First-principles data

MgCdZn5O7 (R3m) was studied in HSE06, where its ΔE<sub>f</sub> equals -1.60 eV atom⁻¹.
O1-NiO<sub>2</sub> (P-3m1) was studied in LDA (remark: doubtful: it relaxed to a cell whose proportions differ from the given one's by over 8%), where its computed min. direct gap equals 0.879 eV.
Within r2SCAN, Sc<sub>3</sub>RhGa<sub>2</sub> (P4/mmm) (remark: doubtful: the k-mesh, or the interpolation on it, may be too coarse) is found to have a resistivity ρ at 300 K of 28.8 μΩ-cm.
Mg<sub>2</sub>HgZnTe<sub>4</sub> (Pmm2) was studied in PET-OMAD-S (machine-learned potential), where its cell volume per atom equals 32.2 Å³/atom.
Within HISS, LaZnGa (P4/nmm) is found to have a wavenumber of the lowest-lying optical phonon at the Brillouin zone centre (negative if imaginary) of 90.41 cm⁻¹.
SrCuPb (I4<sub>1</sub>md) was studied in HSEsol, where its computed energy gap equals 0.00 eV.
NiPtH₆ (No. 148) was studied in HSE06, where its computed energy gap equals 0.00 eV.
Zr<sub>2</sub>Ti<sub>3</sub>Al (R-3m) was studied in BEEF-vdW, where its density of electronic states g(E) within roughly 0.2 eV on either side of the Fermi level equals 1.742 states/eV per atom.